At the DFT (PBEsol) level, vacancy-compensated Gd-doped Pca2₁ HfO<sub>2</sub>, Gd on 6.25% of cation sites and vacancies on 1.56% of O sites (film constrained in plane to the (001) net of the polar phase, biaxially strained by -2%, own lowest-energy orientation, alloy modeled by one Hf<sub>30</sub>Gd<sub>2</sub>O<sub>63</sub> SQS) (remark: not checked against measurements) shows a shortest pseudocubic lattice parameter of 4.935 Å, a second-longest pseudocubic lattice parameter of 5.142 Å and a max(a<sub>pc</sub>, b<sub>pc</sub>, c<sub>pc</sub>) of 5.268 Å.

At the r²SCAN+rVV10 level, the ligand transfer F* + HCl → Cl* + HF, which hands Cl to a top Sn atom (originally bonded to 5 O and 1 F) on fluorinated rutile SnO2(110), with 9.3 F per nm² (1.29 nm² cell) (remark: not checked against measurements; sensitive to the slab's thickness) shows an adsorption energy before reaction (negative if bound) of -0.34 eV, an energy change of reaction, separated reactants to products after desorption of -0.22 eV, a ΔE<sub>rxn</sub> (separated reactants → adsorbed products, before desorption) of -0.64 eV and a reaction energy of the product desorption step of 0.41 eV.

According to RPBE//rev-vdW-DF2, the elementary step Si<sub>2</sub>Cl<sub>6</sub>* → SiCl<sub>2</sub>SiCl<sub>3</sub>* + Cl* on Mo<sub>3</sub>Si(110) (Si termination) with PF<sub>3</sub> pre-adsorbed at 3.0 per nm² (surface cell area 1.35 nm²) (remark: the layer rearranges into a higher form than its reference, and a lower one may exist; any barrier to entering the layer is left out) has an E<sub>a</sub>,app (from the gas-phase reactant) of 2.37 eV.

At the HSE06 hybrid DFT level, Hf on Si's site next to Zr on Si's site in α-quartz SiO2 (space group P3221) (charge +1, spin 1/2, about C1 symmetry, nucleus: O with 1 Si at 1.62 Å and 1 Zr at 1.93 Å, 2.48 Å from the atom with the most spin) shows a ¹⁷O isotropic hyperfine coupling constant of -18.9 MHz, an electron–nuclear dipolar coupling constant T for ¹⁷O (A∥ = A<sub>iso</sub> + 2T) of -11.4 MHz, a quadrupolar coupling constant χ of oxygen-17 of -2.63 MHz, an asymmetry of the EFG tensor of 0.10, an integrated spin magnetization in the atom's Voronoi volume of 0.063 electrons and an atomic s spin population ρ<sub>s</sub> (PAW sphere) of 0.003 electrons.

According to harmonic transition-state theory on r²SCAN+rVV10//rev-vdW-DF2, SiHCl<sub>3</sub>* → SiHCl<sub>2</sub>* + Cl* on Si-terminated tetragonal WSi<sub>2</sub>(112) with 14.5 preadsorbed Si atoms/nm² (surface cell area 1.24 nm²) (remark: the same calculation in rev-vdW-DF2 missed its lab check on clean surfaces' barriers; the search may have missed a lower arrangement of the layer; the saddle is mainly another motion than the bond's breaking) has a log10 of the reactive sticking coefficient at 300 °C of -4.2.

At the HSE06 hybrid DFT level, Ga on Al's site next to a vacancy of N in wurtzite AlN (space group P63mc) (charge 0, spin 1/2, about C1 symmetry, nucleus: N with 4 Al at 1.88 to 1.90 Å, 4.79 Å from the atom with the most spin) shows a ¹⁴N A-tensor eigenvalue of smallest magnitude of 15.1 MHz, a ¹⁴N A-tensor eigenvalue of intermediate magnitude of 15.2 MHz, a principal ¹⁴N hyperfine coupling constant of largest magnitude of 20.4 MHz and a part of the ¹⁴N hyperfine constant a<sub>iso</sub> due to core-electron spin polarization of -1.39 MHz.

According to ωB97M-V/SMD//B3LYP-D4, the cleavage of the Si-N bond in Si(NH<sub>2</sub>)(OH)<sub>2</sub>-N(SiH<sub>3</sub>)<sub>2</sub> (Si3N4 cluster model) by aqueous F⁻ in the presence of NH<sub>4</sub>⁺ (associative reaction path, 1 M etchant as a preformed complex, 3 added explicit waters) (remark: this method missed its lab check) has a ΔE<sub>elec</sub> of the reactant complex vs. separated reactants of -56.6 kJ mol⁻¹, an E<sub>elec</sub> rel. to isolated reactants (TS1, Si-F formation/H transfer) of -21.2 kJ mol⁻¹, an electronic energy ΔE of the first intermediate (an adduct) with the separated reactants as zero of -72.0 kJ mol⁻¹, an electronic energy of the second transition state relative to the separated reactants, Si-O forms and H transfer of -31.5 kJ mol⁻¹, an E<sub>el</sub>(INT2, adduct) − E<sub>el</sub>(separated reactants) of -73.0 kJ mol⁻¹ and an electronic energy ΔE of the third TS (transfer of H) measured from the isolated reactants of -33.2 kJ mol⁻¹.

At the PBE0-D3(BJ) on r²SCAN+rVV10 geometries level, the reaction P=O + HCl → P(Cl)-OH of one molecule with one P=O bond in borophosphosilicate glass with three B and two P to 14 Si (modelled as Si28B6P4O75) (at one 1.45 Å bond picked for a low transition state and for a low product, with the attacked P bonded to 4 O, and the double bond's O to 1 P) (remark: the same calculation in r2SCAN+rVV10 missed its lab check on reaction energies; the glass is a bond-switching model) shows a ΔE<sub>r</sub> with respect to the isolated gas molecule and the empty glass host (exothermic if < 0) of 0.29 eV.

At the HSE06 hybrid DFT level, an N atom (bonded to 3 Si at 1.73 to 1.79 Å; 2.5 Å from the defect's centre; 3.2 Å into the amorphous Si3N4 from the interface) at interstitial O (charge -2; 2.6 Å into the amorphous Si3N4 from the interface) in a stack of layer of SiO<sub>2</sub> on top of Si<sub>3</sub>N<sub>4</sub> (remark: one small model of the interface) shows a net charge on N from ground-state IAO population analysis of -1.12 e.

At the DD-PBE0 on HSE06 geometries level, Tc on Zn's site in wurtzite ZnO (space group P63mc) (charge +2, spin 1/2, about Cs symmetry, nucleus: Tc with 5 O at 1.84 to 2.15 Å, part of the defect and with the most spin) (remark: not checked against measurements; the ground state is unsure; the sign means little, as η is near 1) shows a quadrupole coupling constant C<sub>Q</sub> of ⁹⁹Tc of 70.1 MHz.

According to r²SCAN+rVV10 on rescaled PBEsol geometries, the (557) surface of Ni (space group Fm-3m) (unreconstructed, vicinal to (111)) (remark: not checked against measurements) has a work function Φ of 4.80 eV. Experimentally, Ni (Fm-3m) has a work function of 4.9 eV (photoelectric).

At the r²SCAN on HSE06 geometries level, a Li substitutional on Ga neighboring an O substitutional on N (LiGa–ON) in gallium mononitride (charge 0, spin 1/2, about Cs symmetry, nucleus: N with 4 Ga at 1.95 Å, 3.0 Å from the atom with the most spin) (remark: in a test radical the isotropic part was over 25% off the all-electron value) shows an isotropic hyperfine parameter A<sub>iso</sub> of ¹⁴N of 4.38 MHz and a ¹⁴N anisotropic hyperfine constant b (A∥ = a + 2b) of 2.90 MHz.